Q: What does r2SCAN on r2SCAN+rVV10 geometries give for adsorbed atomic N on adsorbate-free CoSi₂(111) cut to expose an intact Si-Co-Si sandwich layer (coverage 0.91 × 10¹⁴ cm⁻²) (remark: a bond of the surface opens)?
A: The WF after adsorption is 5.08 eV.

Q: What does optB88-vdW//rev-vdW-DF2 give for Si(CH₃)₃_ads on tungsten (110) (remark: the same calculation in rev-vdW-DF2 missed its lab check)?
A: The formation energy referenced to gas-phase CH₄, SiH₄ and H₂ is -0.43 eV.

Q: What does transition-state theory on rev-vdW-DF2//r2SCAN+rVV10 give for the reaction HfCl4 → HfCl3* + Cl* at a full inhibitor layer of (dimethylamino)dimethyl(octyl)silane (bound by SiMe2(nOct)(NMe2) → SiC12H28N* + ½ H2; 1.3 per nm²), less one molecule per cell, on bare (111) face of copper (surface cell area 1.48 nm², p = 10 Pa) (remark: not checked against measurements; with estimated vibrations)?
A: The Arrhenius activation energy at 250 °C, relative to the adsorbed state is 0.26 eV, the log k (base 10, k in s⁻¹) for the surface reaction from the adsorbed state at 250 °C is 10.6, the log10(k_−1/s⁻¹) for the reverse step at 250 °C is 12.1 and the log10 of the gross forward rate per site in s⁻¹ at 250 °C, not corrected for the reverse reaction is 4.1.

Task: estimate the PBEsol + Boltzmann transport result for hcp Ru(10-10) roughened by a compact island of about half a monolayer of its own atoms (cut with its top layer 0.78 Å above the next, 92 Å² surface cell) (remark: the same calculation in r2SCAN missed its lab check).
Answer: 1 − p, with p the Fuchs specularity parameter (0 for specular reflection) 0.847, current-direction-averaged slope of film resistivity versus inverse thickness per surface, thick-film limit 5.75 μΩ cm nm, dρ/d(1/t) per surface in the thick-film limit, J ∥ [12̄10] 7.88 μΩ cm nm and dρ/d(1/t) per surface in the thick-film limit, J ∥ [0001] 3.62 μΩ cm nm

Q: What does transition-state theory on ωB97M-V//r2SCAN+rVV10 with a CCSD(T) cluster correction give for the reaction O-AlMeCl* + H2O + H2O → O-AlCl(OH)* + CH4 + H2O (co-reactant's ligand exchange; following O-H* + AlMe2Cl → O-AlMeCl* + CH4; the grafted Al is bonded to one O and one OH of the surface) on α-cristobalite SiO₂(101) surface with a single-silanol density of 4.9 nm⁻² (slab model with a 1.63 nm² lateral cell) (remark: r2SCAN+rVV10 missed its lab check on barriers)?
A: The log10 of the surface reaction rate constant in s⁻¹, starting from the adsorbed state, at 100 °C is -3.3, the log10 of the surface reaction rate constant in s⁻¹, starting from the adsorbed state, at 200 °C is -0.1, the log10 of the surface reaction rate constant in s⁻¹, starting from the adsorbed state, at 300 °C is 2.0 and the log10 of the surface reaction rate constant in s⁻¹, starting from the adsorbed state, at 400 °C is 3.5.

Q: What does r2SCAN on r2SCAN+rVV10 geometries give for a C atom (bonded to 3 H and C; 0.6 Å above the adsorbate-free surface's top heavy atom; one of 2 alike) of intact adsorbed AlEt3 on bare amorphous InGaZnO4 (coverage 0.86 per nm²) (remark: one small patch, and a learned potential made the glass; at best metastable, as a reacted form is lower)?
A: The ground-state q_Bader(C) is 0.00 e, the final-state partial charge on C from Bader analysis, including the charge of the core hole is -1.12 e, the Bader electrons gained by the adsorbate upon core-hole creation (overestimates the charge transfer) is 0.08 and the spread of the C 1s initial-state shifts across like atoms (highest minus lowest) is 0.53 eV.

Task: estimate the r2SCAN result for silicon carbide (space group P6₃mc, hexagonal) (4H structure, (0001)[21̄1̄0] shear strain applied, other strain components free to relax) (remark: on a k-mesh that may miss the band edges).
Answer: theoretical band gap at 17.5% shear strain 1.15 eV, theoretical band gap at 21% shear strain 0.79 eV, theoretical band gap at 24.5% shear strain 0.45 eV, theoretical band gap at 28% shear strain 0.12 eV, theoretical band gap at 31.5% shear strain 0.00 eV and theoretical band gap at 33.2% shear strain 0.00 eV

Task: estimate the r2SCAN result for silicon substituting for hafnium neighboring a zirconium vacancy defect in ordered Hf₀.₅Zr₀.₅O₂ (space group Pc, monoclinic) (polar orthorhombic phase, Hf and Zr in alternate (001) planes, charge -4, C1 symmetry, local vibrational mode: the 2nd highest of 4, mainly a stretch of O-Si) (remark: its lab check passed, but had no case like this).
Answer: mode frequency (harmonic) 897 cm⁻¹, wavenumber ν̃ in the harmonic approximation (Si-30 replacing Si-28 on the defect's Si site) 888 cm⁻¹ and ω_harm (¹⁶O→¹⁸O, one O at 1.63 Å from defect Si) 873 cm⁻¹

Q: What does CCSD(T)//ωB97X-D3(BJ) give for gaseous Ir(OH) (name: hydroxoiridium) (remark: not checked against measurements)?
A: The first adiabatic ionization energy is 8.76 eV.

Task: estimate the DD-r2SCAN + one-dimensional multiphonon theory with HSE06 coupling result for phosphorus substituting for silicon neighboring the hydrogen interstitial in beta-silicon nitride (total magnetization (μB): 0 for q = 0, 1 for q = -1) (remark: it has rearranged away from the named sites; one charge is never the lowest (negative U); the carrier changes its orbital on the way; from an extrapolated curve; such values missed their lab check badly, and real capture can be far faster).
Answer: σn(T = 300 K) for direct multiphonon capture of an electron at a defect of charge 0 6.1e-15 cm²

Task: estimate the r2SCAN+rVV10 result for yttrium-doped ZrO₂, antipolar orthorhombic phase (Pbca), 6.25% of cation sites doped, 1.56% of oxygen sites vacant as compensation (epitaxially strained to the (111) plane of the polar phase at -3% biaxial strain, in its own lowest-energy orientation, single Zr₃₀Y₂O₆₃ SQS).
Answer: volume per cation 32.90 Å³ and average biaxial film stress σf (compressive negative) -12.2 GPa

Task: estimate the harmonic transition-state theory on optB88-vdW//rev-vdW-DF2 result for the reaction Mo(OH)* + H* → Mo* + H2O* on Mo/N-terminated β-Mo2N(001) (remark: the same calculation in rev-vdW-DF2 missed its lab check on barriers; the saddle is only one stage's, and another may be higher; a much lower path may exist; DFT didn't follow the whole path).
Answer: log10 of the forward rate constant in site⁻¹ s⁻¹ at 200 °C and unit coverages -10.2, log10 of the forward rate constant in site⁻¹ s⁻¹ at 300 °C and unit coverages -6.4, log10 of the forward rate constant in site⁻¹ s⁻¹ at 400 °C and unit coverages -3.7 and log10 of the backward rate constant in site⁻¹ s⁻¹ at 300 °C and unit coverages 6.8